Formula & Space group & Case & Method & Volume per atom [A^3/atom] \\
\hline
TiMo & Pm-3m, cubic & - & DFT-PBEsol & 15 \\
Si3Ge2C3 & Cmm2 & -1.5% biaxial strain in the (001) plane & PET-MAD-S 1.6 (machine-learned potential) & 13 \\